DFT results

formula & case & theory & remark & result \\
\hline
a-InGaZnO$_4$ at a low density of 5.53 g/cm³ & In atom (bonded to 6 O at 2.05 to 2.42 Å), quenched sample no. 5, free of defects & DFT-r2SCAN & such values missed their lab check, which had only other elements; a learned potential made the glass & ¹¹⁵In C_Q 171 MHz; EFG asymmetry parameter η 0.82 \\
amorphous InGaZnO_x (In/Ga/Zn molar ratio 4/2/3) & In atom (bonded to 6 O; 2.65 Å from the defect) at an O vacancy holding one H (charge -1; as H on metal; the missing O was bonded to 1 In, 1 Ga and 1 Zn; nearest metals Ga at 1.4 Å, In at 1.8 Å, Zn at 2.2 Å, In at 3.2 Å and Zn at 3.3 Å) & HSE06 on r2SCAN geometries & such values missed their lab check, which had only other elements; a learned potential made the glass; it may ionize in a larger cell; metals trap two of the electrons, and in HSE06 such forms are almost never as stable as charge +1 & ¹¹⁵In C_Q -142 MHz \\
a-In-Ga-O (cation ratio In:Ga = 3:1) & In atom (bonded to 5 O at 2.03 to 2.31 Å), quenched sample no. 2, free of defects & HSE06 on r2SCAN geometries & such values missed their lab check, which had only other elements; a learned potential made the glass & ¹¹⁵In C_Q 228 MHz \\
a-In-Ga-O (cation ratio In:Ga = 2:1) & In atom (bonded to 6 O; 2.61 Å from the defect) at interstitial H (charge -1; as a hydroxyl; nearest metals In at 2.4 Å, In at 2.5 Å, In at 2.6 Å, Ga at 2.8 Å and In at 3.1 Å) & HSE06 on r2SCAN geometries & such values missed their lab check, which had only other elements; a learned potential made the glass; the structure isn't a minimum in HSE06; it may ionize in a larger cell; metals trap two of the electrons, and in HSE06 such forms are almost never as stable as charge +1 & ¹¹⁵In C_Q 246 MHz \\
a-In-Zn-O (cation ratio In:Zn = 1:1) & In atom (bonded to 5 O; 2.92 Å from the defect) at interstitial H (charge +1; as a hydroxyl; nearest metals Zn at 2.2 Å, Zn at 2.3 Å, In at 2.4 Å, Zn at 2.8 Å and In at 2.9 Å) & LAK on r2SCAN geometries & such values missed their lab check, which had only other elements; a learned potential made the glass & ¹¹⁵In C_Q 98 MHz \\
amorphous InGaZnO_x (In/Ga/Zn molar ratio 1/3/6) & In atom (neighbours O at 2.03, 2.17, 2.26 and 2.32 Å; H at 1.76 Å; nearest metal Zn at 3.38 Å; 1.76 Å from the defect) at an O vacancy holding one H (charge -1; as H on metal; the missing O was bonded to 2 In, 1 Ga and 1 Zn; nearest metals In at 2.0 Å, Zn at 2.0 Å, Ga at 2.5 Å, In at 2.6 Å and Zn at 3.1 Å) & LAK on r2SCAN geometries & such values missed their lab check, which had only other elements; a learned potential made the glass; the structure isn't a minimum in HSE06; metals trap two of the electrons, and in HSE06 such forms are almost never as stable as charge +1; includes a lasting rearrangement of the glass & ¹¹⁵In C_Q -412 MHz; EFG asymmetry parameter η 0.36 \\
amorphous In-Ga-Zn oxide (In:Ga:Zn = 5:1:3) & In atom (bonded to 6 O; 2.61 Å from the defect) at interstitial H (charge +1; as a hydroxyl; nearest metals In at 2.6 Å, Zn at 2.6 Å, In at 2.6 Å, In at 2.6 Å and In at 2.7 Å) & DFT-r2SCAN & such values missed their lab check, which had only other elements; a learned potential made the glass & ¹¹⁵In C_Q -198 MHz; EFG asymmetry parameter η 0.76 \\
a-In-Ga-O (cation ratio In:Ga = 1:1) & In atom (bonded to 5 O; 3.84 Å from the defect) at an O vacancy (charge +2; the missing O was bonded to 1 In and 3 Ga; nearest metals In at 2.0 Å, Ga at 2.3 Å, Ga at 2.5 Å, Ga at 2.6 Å and Ga at 2.9 Å) & DFT-r2SCAN & such values missed their lab check, which had only other elements; a learned potential made the glass & ¹¹⁵In C_Q 264 MHz; EFG asymmetry parameter η 0.83 \\
In$_2$O$_3$ in the amorphous phase & In atom (bonded to 4 O; 3.84 Å from the defect) at an O vacancy (charge 0; the missing O was bonded to 3 In; nearest metals In at 1.7 Å, In at 2.0 Å, In at 2.6 Å, In at 3.8 Å and In at 3.8 Å) & HSE06 on r2SCAN geometries & such values missed their lab check, which had only other elements; a learned potential made the glass; it may ionize in a larger cell & ¹¹⁵In C_Q -192 MHz \\
amorphous InGaZnO_x (In/Ga/Zn molar ratio 10/1/1) & In atom (bonded to 6 O; 3.47 Å from the defect) at an O vacancy (charge 0; the missing O was bonded to 2 In and 1 Zn; nearest metals In at 1.7 Å, In at 1.9 Å, Zn at 2.1 Å, In at 3.4 Å and In at 3.5 Å) & DFT-r2SCAN & such values missed their lab check, which had only other elements; a learned potential made the glass; it may ionize in a larger cell & ¹¹⁵In C_Q -86 MHz; EFG asymmetry parameter η 0.88 \\
amorphous In-Ga-Zn oxide (In:Ga:Zn = 3:1:2) & In atom (bonded to 5 O; to 6 O without the defect; 2.56 Å from the defect) at an O vacancy (charge +2; the missing O was bonded to 3 In and 1 Zn; nearest metals In at 2.4 Å, In at 2.5 Å, In at 2.6 Å, Zn at 2.8 Å and In at 3.5 Å) & DFT-r2SCAN & such values missed their lab check, which had only other elements; a learned potential made the glass & ¹¹⁵In C_Q -248 MHz; EFG asymmetry parameter η 0.52 \\
amorphous InGaZnO_x (In/Ga/Zn molar ratio 2/1/1) & In atom (bonded to 5 O; 3.53 Å from the defect) at an O vacancy (charge +2; the missing O was bonded to 2 In and 1 Zn; nearest metals In at 2.2 Å, Zn at 2.4 Å, In at 2.4 Å, In at 3.1 Å and Zn at 3.2 Å) & HSE06 on r2SCAN geometries & such values missed their lab check, which had only other elements; a learned potential made the glass; the sign means little, as η is near 1 & ¹¹⁵In C_Q -328 MHz \\
amorphous InGaZnO_x (In/Ga/Zn molar ratio 1/3/2) & In atom (bonded to 5 O at 2.04 to 2.61 Å), quenched sample no. 1, free of defects & r2SCAN with semicore states & such values missed their lab check, which had only other elements; a learned potential made the glass & ¹¹⁵In C_Q 286 MHz \\
amorphous In-Ga-Zn oxide (In:Ga:Zn = 5:1:6) & In atom (bonded to 5 O; 3.72 Å from the defect) at an O vacancy holding one H (charge +1; as H on metal; the missing O was bonded to 1 In and 3 Zn; nearest metals Zn at 1.8 Å, In at 2.1 Å, Zn at 2.4 Å, Zn at 2.4 Å and In at 3.6 Å) & LAK on r2SCAN geometries & such values missed their lab check, which had only other elements; a learned potential made the glass & ¹¹⁵In C_Q 105 MHz \\
amorphous InGaZnO_x (In/Ga/Zn molar ratio 2/3/1) & In atom (bonded to 4 O at 2.05 to 2.14 Å), quenched sample no. 1, free of defects & DFT-r2SCAN & such values missed their lab check, which had only other elements; a learned potential made the glass; the sign means little, as η is near 1 & ¹¹⁵In C_Q -193 MHz; EFG asymmetry parameter η 0.97 \\
amorphous InGaZnO_x (In/Ga/Zn molar ratio 4/1/1) & In atom (bonded to 5 O; 2.56 Å from the defect) at interstitial H (charge -1; as H on metal; nearest metals In at 1.9 Å, In at 2.2 Å, In at 2.5 Å, In at 2.6 Å and Zn at 3.2 Å) & DFT-r2SCAN & such values missed their lab check, which had only other elements; a learned potential made the glass; usually not the lowest form at this charge; includes a lasting rearrangement of the glass; the sign means little, as η is near 1 & ¹¹⁵In C_Q -264 MHz; EFG asymmetry parameter η 0.96 \\